Calculated properties

Within r2SCAN molecular dynamics, the recoil ejection of F from the surface of initially bare Mo(100), then modified (added F: 7.6 per nm²) (kick along the outward normal to the F atom, which has 2 F-Mo bonds to the surface and lies 0.01 Å below the highest atom, 0.79 nm² cell at 0 K) (remark: this method missed its lab check on differences between elements' cohesive energies; the fragment may still share charge with the slab where its flight was stopped) is found to have a threshold recoil energy of 5.81 eV and a threshold recoil energy normalized to the frozen-atom removal energy of 1.04.
The recoil ejection of SiF3 from the surface of Si(100)-(2×1):H surface (initially one H per dimer atom) with HF added at a coverage of 5.1 nm⁻² (T = 0 K, supercell area 1.18 nm², outward normal recoil of the whole SiF₃ species, with its Si atom 1.48 Å deeper than the topmost atom and 1 Si–Si bond to the surface) was studied in r2SCAN molecular dynamics (remark: this method missed its lab check on differences between elements' cohesive energies; the threshold for a recoil of one of its atoms alone could be quite different), where its threshold recoil energy equals 5.25 eV and its threshold recoil energy normalized to the frozen-atom removal energy equals 1.62.